Calculated properties

Q: What does rev-vdW-DF2 give for NH adsorbed on Ru(0001) precovered with 9.8 NH per nm² (1.02 nm² cell)?
A: The nearest surface Ru distance from adsorbate N is 1.98 angstrom and the d(N–H) in the adsorbate is 1.03 angstrom.

Task: estimate the r2SCAN+rVV10 result for SiMe2(NMe2)2 adsorbed on bare RuAl(110) (molecular adsorption, coverage 1.00 nm⁻²).
Answer: minimum N-Ru distance between adsorbate N and surface Ru 2.35 angstrom, largest-magnitude change in Si-N bond length on adsorption (signed) 0.083 angstrom, largest-magnitude change in C-N bond length on adsorption (signed) 0.044 angstrom and largest-magnitude change in Si-C bond length on adsorption (signed) 0.012 angstrom